HSE run on EuAg2GeSe4 [I222] finished: calculated smallest direct gap = 0.64 eV
r²SCAN run on Mg-Pd-Ga compound Mg3Pd4Ga7 [C2/m] finished: absorptive part of the interband relative permittivity at 0.5 eV = 66, absorptive part of the interband relative permittivity at 0.75 eV = 41, absorptive part of the interband relative permittivity at 1 eV = 31, absorptive part of the interband relative permittivity at 1.25 eV = 27, absorptive part of the interband relative permittivity at 1.5 eV = 23, absorptive part of the interband relative permittivity at 2 eV = 21
r²SCAN+rVV10 run on Sn2TaS2 (tin tantalum sulfide) [P63/mmc] finished: bandgap calculated with spin–orbit coupling (SOC) = 0.00 eV
r²SCAN run on Mg-Pd compound Mg3Pd [Cmcm] finished: spectral position of the reflectivity minimum = 740 nm, reflectance at the dip minimum = 78 %
r²SCAN+U+rVV10 run on RbTlNiCl6 (rubidium thallium nickel chloride) [P312] finished: average Bader charge of Rb = 0.89 e, average Bader charge of Tl = 1.40 e, average Bader charge of Ni = 1.19 e, average Bader charge of Cl = -0.58 e
r²SCAN run on Sr3(BH4)3(BO3) [Cmc21] finished: m_e*[001] = 0.68 m_e, effective mass of electrons along the crystallographic a axis = 0.81 m_e, electron mass parallel to the b-axis = 1.1 m_e
r²SCAN run on Y8CO4N3 [R-3m] finished: absorptive part of the interband relative permittivity at 3 eV = 1.9, absorptive part of the interband relative permittivity at 5 eV = 2.8
r²SCAN shifted to the HSE06 gap run on BaPt(AsO4)2 [C2/m] finished: n(0) = 1.92, electronic contribution to the dielectric constant = 3.69, index of refraction at 589 nm = 1.96, static electronic birefringence = 0.067, birefringence at 589 nm = 0.072, reciprocal dispersive power = 30
r²SCAN shifted to the HSE06 gap run on layered perovskite Li2SrTa2O7 [I4/mmm] finished: index of refraction at 589 nm for light polarized perpendicular to the c-axis = 2.04, refractive index along the c axis at 589 nm = 2.06
r²SCAN run on Li3NiCr3S8 (lithium nickel chromium sulfide) [R-3m] finished: mean atomic volume = 16.5 Å³/atom
r²SCAN run on SrAcB12 [Fm-3m] finished: spectral position of the reflectivity minimum = 730 nm, reflectance at the dip minimum = 3 %
HSE run on double perovskite Ba2CaIrO6 finished: calculated smallest direct gap = 1.85 eV
r²SCAN+rVV10 run on Er2OBr3 [C2/m] finished: average electron effective mass = 1.30 m_e
r²SCAN run on BaSrAuGe2Si [Fmmm] finished: absorptive part of the interband relative permittivity at 3 eV = 11, absorptive part of the interband relative permittivity at 5 eV = 7.6
r²SCAN run on Sm2CuAs3O [Pnma] finished: electron occupation of the 5d subshell per samarium atom = 1.8, centroid of the occupied Sm 5d PDOS (E_F = 0) = -3.61 eV, electron occupation of the 3d subshell per copper atom = 9.7, centroid of the occupied Cu 3d PDOS (E_F = 0) = -3.06 eV, electron occupation of the 4s subshell per arsenic atom = 1.6, centroid of the occupied As 4s PDOS (E_F = 0) = -11.12 eV
HSE run on Li6NiO4 (lithium nickel oxide) [Pmmn] finished: magnitude of the largest Ni magnetic moment within atomic spheres = 1.64 μ_B